At the RPBE-D3//r²SCAN+rVV10 level, atomic Cl on hydroxylated m-HfO2(001) (7.6 bridging OH/nm²) (coverage 0.95 per nm²) (remark: not checked against measurements) shows an E_slab+ads − E_slab − E_ads,free of -1.13 eV and an E_ads (vs. ½ Cl2) of 0.17 eV.
At the rev-vdW-DF2//r²SCAN+rVV10 level, W(CO)6 adsorbed on chlorinated rutile TiO2(110), with 2.6 terminal Cl and 2.6 bridging Cl per nm² (coverage 0.87 per nm², intact) (remark: not checked against measurements; depends on the slab's thickness) shows an E_slab+ads − E_slab − E_ads,free of -0.69 eV.
According to optB88-vdW//rev-vdW-DF2, (CH3)3CNH2* on Co(0001) (remark: the same calculation in rev-vdW-DF2 missed its lab check) has a chemisorption or physisorption energy (negative if bound) of -1.21 eV and an E_form (ref. CH4(g), NH3(g), H2(g)) of 1.39 eV.
At the rev-vdW-DF2//r²SCAN+rVV10 level, Mo(CO)6 adsorbed on β-Si3N4(0001) with 6.0 NH2 and 6.0 NH per nm² (coverage 0.67 per nm², intact) (remark: not checked against measurements) shows an E_slab+ads − E_slab − E_ads,free of -0.33 eV.
At the ωB97M-V//r²SCAN+rVV10 level, C2H4 adsorbed on hydroxylated wurtzite ZnO(10-10), with 3.0 terminal OH, 3.0 bridging OH and 3.0 H2O per nm² (coverage 0.75 per nm², intact) (remark: not checked against measurements) shows an E_slab+ads − E_slab − E_ads,free of -0.32 eV.
According to RPA+rSE@PBEsol//r²SCAN+rVV10, AlCl3 adsorbed on silanol-terminated α-cristobalite SiO2(101), 4.9 single (non-geminal) silanols per nm² (coverage 0.61 per nm², intact) (remark: not checked against measurements; counts from the monomer, though the vapour can be largely dimers) has an E_slab+ads − E_slab − E_ads,free of -1.61 eV.
At the r²SCAN+rVV10 level, EtSH adsorbed on Si(111), with one H on each top Si atom (coverage 0.87 per nm², intact) (remark: not checked against measurements) shows an E_slab+ads − E_slab − E_ads,free of -0.25 eV.
At the RPBE//rev-vdW-DF2 level, CO adsorbed on Co/Si-terminated CoSi(100) precovered with 8.5 SiCl per nm² (1.17 nm² cell) (remark: the same calculation in rev-vdW-DF2 missed its lab check on clean surfaces; the layer rearranges into a higher form than its reference, and a lower one may exist; the search may have missed a lower arrangement of the layer) shows a chemisorption or physisorption energy (negative if bound) of -0.56 eV and an adsorption energy difference from the bare surface (positive if weaker) of 1.16 eV.